DFT results

Calculations on the reaction O-AlMeCl* + NH2 → O-AlCl(CH2)* + NH3 (hydrogen abstraction by a radical; following O-H* + AlMe2Cl → O-AlMeCl* + CH4; the grafted Al is bonded to one O and one OH of the surface) on low-cristobalite SiO2(101) carrying 4.9 single (Q³) SiOH groups per 100 Å² (1.63 nm² cell) with r2SCAN+rVV10 (remark: not checked against measurements; a lower path may exist; depends by tenths of an eV on whether the radical is hydrogen-bonded; depends on whether the radical takes a hydrogen bond) yield a reaction barrier with respect to the adsorbed initial state of 0.27 eV, a relative energy of the TS (separated reactants = 0) of 0.16 eV and a back-reaction barrier from the surface-bound products of 0.61 eV.